DFT results

Calculations on ordered YSb0.75P0.25 (Pm-3m) with r²SCAN+rVV10 (remark: doubtful: it includes the strain energy of another functional's geometry) yield an excess enthalpy over a mechanical mixture of Fm-3m YSb and Fm-3m YP of 81.71 meV per atom.